{"compound": "Sr4Ga8Ge15", "space_group": "I-42m", "method": "HSE06", "calculated band-gap energy [eV]": 0.49}
{"compound": "HgAl₂Se₂", "space_group": "#166", "method": "HSE06", "calculated min. direct gap [eV]": 1.15}
{"compound": "Mg3InB4", "space_group": "P-6m2", "method": "r2SCAN", "net magnetization [μB per atom]": 0.00}
{"compound": "Ta₂WRu", "space_group": "#225", "system": "(331) slab", "method": "r2SCAN", "work function [eV]": 4.38}
{"compound": "Mg₆SeS₅", "space_group": "#12", "system": "(131) slab", "method": "r2SCAN", "ionization potential (IP) [eV]": 5.72}
{"compound": "NbOCl₂", "space_group": "#5", "method": "DD-r2SCANH with spin-orbit coupling", "excess of the smallest direct bandgap over the fundamental bandgap at the DD-r2SCANH level [eV]": 0.09}
{"compound": "Cs₃RbPb₂Si₂", "space_group": "#112", "method": "HSE06", "enthalpy of formation [eV per atom]": -0.16}
{"compound": "MgGa2SiAs4", "space_group": "P2221", "system": "(120) surface", "method": "r2SCAN+rVV10", "ionization potential (IP) [eV]": 5.29}
{"compound": "Mg₂AlTi₉N₁₂", "space_group": "#164", "method": "r2SCAN", "reflectance difference between polarizations at 633 nm [points]": 0, "color coordinate difference a* − b*": 33}
{"compound": "CaV₂O₄", "space_group": "#4", "method": "r2SCAN+U", "enthalpy of formation [eV per atom]": -2.78}
{"compound": "CrSi₁₂As₆", "space_group": "#148", "method": "HSE06", "calculated band-gap energy [eV]": 0.00}
{"compound": "Tm3YO6", "space_group": "Pm", "method": "Boltzmann equation in r2SCAN", "ratio of coherence conductivity κc to total lattice thermal conductivity κL at room temperature (BTE with the r2SCAN functional) [%]": 13.00, "average relative linewidth ⟨Γ/ω⟩ at room temperature from the r2SCAN phonon Boltzmann equation [%]": 3.00, "average κL (r2SCAN, 300 K) [W/(m·K)]": 4.3}
{"compound": "K₃NaMg₂Si₂O₈", "space_group": "#7", "method": "HSE06", "calculated band-gap energy [eV]": 5.85}
{"compound": "Ba3Sn2O5S2", "space_group": "I213", "method": "r2SCAN+rVV10", "enthalpy of formation [eV per atom]": -2.12}
{"compound": "V₂GeC", "space_group": "#194", "system": "wavelength: 1000, thickness: 10", "method": "r2SCAN, from the optical spectrum", "intraband plasma frequency [eV]": 4.16}
{"compound": "BaSbF5", "space_group": "P4/nmm", "method": "r2SCAN+rVV10", "εs": 8.7}
{"compound": "CaInGaO₄", "space_group": "#62", "method": "HSE06", "calculated min. direct gap [eV]": 4.25, "calculated band gap with SOC [eV]": 4.12}
{"compound": "CdIn₃AsSe₄", "space_group": "#160", "system": "carriers: electrons", "method": "HSE06 with spin-orbit coupling where it matters, over all directions", "CBM effective mass [m₀]": 0.17}
{"compound": "ZnSnO₂", "space_group": "#29", "method": "r2SCAN with independent particles and HSE06's gap, where absorption reaches 1 per μm", "remark": "by direct transitions alone, 0.09 eV above the indirect gap", "photon energy at which the absorption coefficient reaches 1 μm⁻¹ [eV]": 3.27}
{"compound": "PbAl₂O₄", "space_group": "#4", "method": "r2SCAN", "compression modulus [GPa]": 78}
{"compound": "NaCuIn₂Te₄", "space_group": "#82", "method": "r2SCAN", "G [GPa]": 11, "Young's modulus E [GPa]": 30}
{"compound": "CsInSb₄", "space_group": "#62", "system": "(012) slab", "method": "r2SCAN+rVV10", "remark": "perhaps lowered by a distortion", "surface energy [J/m^2]": 0.51}
{"compound": "Ca₂O", "space_group": "#136", "method": "r2SCAN", "compression modulus [GPa]": 49}
{"compound": "CaHgPo₂", "space_group": "#166", "method": "r2SCAN+rVV10", "calculated band-gap energy [eV]": 0.00}
{"compound": "HfS₃", "space_group": "#11", "method": "r2SCAN+rVV10", "compression modulus [GPa]": 45}
{"compound": "Rb₂PdGe₂S₆", "space_group": "#71", "method": "rev-vdW-DF2", "average volume per atom [Å3/atom]": 28.6}
{"compound": "ScHfAu₄", "space_group": "#123", "system": "(111) slab", "method": "r2SCAN", "surface energy [J/m^2]": 1.47}
{"compound": "InGaN₂", "space_group": "#33", "method": "r2SCAN", "G [GPa]": 80, "Young's modulus E [GPa]": 208}
{"compound": "2H-MoSe₂", "method": "PBEsol, with HSE06's band energies", "ρ_acoustic/ρ_total for holes, to the nearest 5% [%]": 55, "hole transport lifetime τtr [fs]": 82, "c-axis hole mobility (tetragonal, trigonal or hexagonal crystal) [cm² V⁻¹ s⁻¹]": 100, "hole mobility along the highest-mobility axis (full matrix elements) [cm² V⁻¹ s⁻¹]": 180, "magnitude of the thermoelectric power α for hole doping of 10¹⁸ cm⁻³ within that model [μV K⁻¹]": 440, "valence-band DOS mass m*_DOS based on HSE06 band energies [m₀]": 0.89}
{"compound": "NaLi₅P₂", "space_group": "#123", "method": "r2SCAN+rVV10", "ρ [g/cm3]": 1.77, "signed distance to the hull of all other phases (positive above) [meV/atom]": 35, "E_coh per atom [eV per atom]": 2.74}
{"compound": "HfTaAs₂", "space_group": "#187", "method": "r2SCAN+rVV10", "enthalpy of formation [eV per atom]": -0.84}
{"compound": "4H-GaN", "space_group": "#186", "system": "temperature: 300", "method": "Boltzmann equation in r2SCAN", "isotropic average of the lattice thermal conductivity tensor at room temperature (Boltzmann transport, r2SCAN meta-GGA) [W/(m·K)]": 176.84, "κ_lat along the lowest-conductivity axis (T = 300 K, r²SCAN) [W/(m·K)]": 162.7, "κL,max/κL,min at room temperature (r2SCAN, BTE)": 1.13, "average relative linewidth ⟨Γ/ω⟩ at room temperature from the r2SCAN phonon Boltzmann equation [%]": 0.16, "ratio of coherence conductivity κc to total lattice thermal conductivity κL at room temperature (BTE with the r2SCAN functional) [%]": 0.08, "expt.": "GaN (wurtzite, P63mc): thermal conductivity 2.2 W/(cm K) (300 K)"}